Computed values

Formula, Space group, Case, Theory, Result
Sc2ZrNiCu2AlGa2, Amm2, -, r²SCAN, average DOS within approximately ±0.4 eV of the Fermi level 0.625 states/eV per atom
Au13Cu3, "Amm2, #38", "neutral vacancy on the copper sublattice (V_{Cu}) (next to 10 Au and 2 Cu), 32-atom supercell", r²SCAN, average DOS within approximately ±0.4 eV of the Fermi level 0.270 states/eV per atom
BaCuO2, "P3121, #152", "neutral vacancy on the barium sublattice (V_{Ba}), 36-atom supercell", r²SCAN, average DOS within approximately ±0.4 eV of the Fermi level 0.500 states/eV per atom
WMoPtAl9, P312, "Sn substituting for Al (site 4 of 4), 1 in 27", HSE, average DOS within approximately ±0.4 eV of the Fermi level 0.319 states/eV per atom
HfNbRh6, "P4/mmm, #123", -, r²SCAN+D3(BJ)-ATM, average DOS within approximately ±0.4 eV of the Fermi level 0.683 states/eV per atom
ordered BaMg0.5Zn1.5Si2, "P-4m2, #115", "strontium on the barium site (Sr_{Ba}), 1 out of 8", r²SCAN, average DOS within approximately ±0.4 eV of the Fermi level 0.223 states/eV per atom
TiO, "P-62m, #189", "rhodium on the titanium site (Rh_{Ti}) (3-fold site), 1 out of 18", GGA-PBEsol, average DOS within approximately ±0.4 eV of the Fermi level 0.267 states/eV per atom
MnCo3PtNi3, "Pmm2, #25", "gallium on the platinum site (Ga_{Pt}), 1 out of 4", GGA-PBEsol, average DOS within approximately ±0.4 eV of the Fermi level 1.336 states/eV per atom; electron spin polarization in an energy window around EF -21.02 %; M_tot per cell 36.87 μB; maximum local spin moment 2.802 μB
VSi2, "P3212, #153", "cobalt on the silicon site (Co_{Si}), 1 out of 18", r²SCAN+rVV10, average DOS within approximately ±0.4 eV of the Fermi level 0.522 states/eV per atom
Ni6In2N, "P4/mmm, #123", "neutral vacancy on the nickel sublattice (V_{Ni}) (13-fold site), 36-atom supercell", HSE, average DOS within approximately ±0.4 eV of the Fermi level 0.405 states/eV per atom
SrPd2ZnGa, "I-4m2, #119", "neutral vacancy on the strontium sublattice (V_{Sr}), 25-atom supercell", OFR2, average DOS within approximately ±0.4 eV of the Fermi level 0.422 states/eV per atom
Mo2VReTe8, "Pmm2, #25", -, rVV10, average DOS within approximately ±0.4 eV of the Fermi level 0.517 states/eV per atom; electron spin polarization in an energy window around EF -5.11 %; maximum local spin moment 0.531 μB
FeAg2ZnO4, "P2/m, #10", "neutral iron-on-silver antisite (Fe_{Ag}) (site 2 of 2), 32-atom supercell", r²SCAN+rVV10, average DOS within approximately ±0.4 eV of the Fermi level 0.213 states/eV per atom; electron spin polarization in an energy window around EF 26.21 %; M_tot per cell 21.02 μB; maximum local spin moment 3.518 μB
ScHf4N5, "R-3m, #166", -, HSE, average DOS within approximately ±0.4 eV of the Fermi level 0.222 states/eV per atom
WMoRu4Ir2, Amm2, "neutral Ir vacancy, 32-atom cell", r²SCAN+rVV10+SOC, average DOS within approximately ±0.4 eV of the Fermi level 0.743 states/eV per atom
Pt2CuAl, I4/mmm, "neutral Pt-on-Cu antisite, 32-atom cell", HSE, average DOS within approximately ±0.4 eV of the Fermi level 0.206 states/eV per atom